Task: estimate the vdW-DF2 result for Ti3VMo4Pd4 [I4mm] (remark: doubtful: it includes the strain energy of another functional's geometry).
Answer: energy of mixing from VMoPd and TiMoPd in the P4/nmm structure -1.899 meV/atom